DFT results

Crystal; Symmetry; System; Functional; Remark; E_form [eV]
tetragonal WOI3; P4_2/mnm, No. 136; neutral O self-interstitial, 40-atom cell, chemical potentials of the pure elements; DFT-LDA; doubtful: it includes the strain energy of another functional's geometry; -2.09
bixbyite Mn2O3; Ia-3, No. 206; neutral H in an interstitial position, 40-atom simulation cell, O-rich chemical potentials; DFT-LDA; -; 1.51
orthorhombic UNiO4; Imma, No. 74; neutral vacancy on the O sublattice (next to 1 Ni and 2 U), 24-atom cell, chemical potentials of the pure elements; HSE; doubtful: it includes the strain energy of another functional's geometry; 4.61
trigonal Sr2Au6Ge3; P31m, No. 157; neutral vacancy on the Au sublattice (10-fold site), 33-atom cell, chemical potentials of the pure elements; HSE; doubtful: it includes the strain energy of another functional's geometry; 0.78
In3GaAl3P7; Imm2; neutral Li interstitial, 28-atom cell, from the pure elements; r2SCAN+D4; doubtful; 0.53
PbCd3Se2Te2; Pm; neutral Se interstitial, 32-atom cell, from the pure elements; GGA-PBEsol; -; 0.73
trigonal TiNiAl2; P3m1, No. 156; neutral Al on the Ti site, 36-atom cell, chemical potentials of the pure elements; r2SCAN+rVV10; -; -0.50
rhombohedral Ga4AlAs4Sb; R3m, No. 160; neutral Al on the Ga site (site 4 of 4), 30-atom cell, chemical potentials of the pure elements; DFT-LDA; doubtful: it includes the strain energy of another functional's geometry; -0.33
triclinic InGa6Sb7; P1, No. 1; neutral vacancy on the Ga sublattice (site 3 of 6), 28-atom cell, chemical potentials of the pure elements; PET-OMat-S (machine-learned potential); -; 1.89
ScAsTe; P4/nmm; neutral Sc interstitial, 24-atom cell, from the pure elements; r²SCAN; doubtful; -0.15
cubic La4Si3; I-43d, No. 220; neutral N in an interstitial position, 28-atom simulation cell, La-rich chemical potentials; r²SCAN; -; -1.14
hexagonal CaMg6Cu6; P6/mmm, No. 191; neutral Ca on the Mg site (12-fold site), 39-atom cell, chemical potentials of the pure elements; GAM; doubtful: it includes the strain energy of another functional's geometry; 1.63
MgCu5; R32; neutral H interstitial, 24-atom cell, Mg-rich; N12; doubtful: it includes the strain energy of another functional's geometry; 0.29
Zr3PbO8; I-42m; neutral O vacancy (3-fold site), 24-atom cell, from the pure elements; r²SCAN; -; 2.32
Y4SnPTe2; P2/m; neutral Sn vacancy, 32-atom cell, from the pure elements; r2SCAN+SOC; doubtful: it includes the strain energy of another functional's geometry; 2.59
hexagonal MoSeTe; P6_3mc, No. 186; neutral vacancy on the Se sublattice, 24-atom cell, chemical potentials of the pure elements; HSE; doubtful: it includes the strain energy of another functional's geometry; 3.43
tetragonal Sr3Ta2O7; I4/mmm, No. 139; neutral vacancy on the Ta sublattice, 24-atom cell, chemical potentials of the pure elements; r²SCAN; -; 4.23
trigonal LaZrNi2Ge2; P-3m1, No. 164; neutral vacancy on the Ge sublattice, 24-atom cell, chemical potentials of the pure elements; PET-OMat-S (machine-learned potential); -; 2.77
MnPd2Ga; P4/mmm; neutral Ga-on-Pd antisite, 32-atom cell, from the pure elements; r²SCAN; doubtful: it includes the strain energy of another functional's geometry; 1.11
Sb4SSe3Te2; Cm; neutral Sb vacancy (site 3 of 4), 30-atom cell, from the pure elements; SG4; doubtful: it includes the strain energy of another functional's geometry; 1.98
trigonal ZrMo3S6Te2; P3m1, No. 156; neutral Mo on the Te site (site 1 of 2), 36-atom cell, chemical potentials of the pure elements; MS-PBEl; doubtful: it includes the strain energy of another functional's geometry; 3.99
NbSnPt2S8; C2/m; neutral S vacancy (site 3 of 4), 24-atom cell, from the pure elements; optB88-vdW; -; 2.38
rhombohedral Ba2Mg3Al; R-3m, No. 166; neutral Ba on the Mg site, 24-atom cell, chemical potentials of the pure elements; LAK; doubtful: it includes the strain energy of another functional's geometry; 0.77
monoclinic HgZn7Se8; Pm, No. 6; neutral vacancy on the Se sublattice (site 5 of 8), 32-atom cell, chemical potentials of the pure elements; WC; doubtful: it includes the strain energy of another functional's geometry; 3.05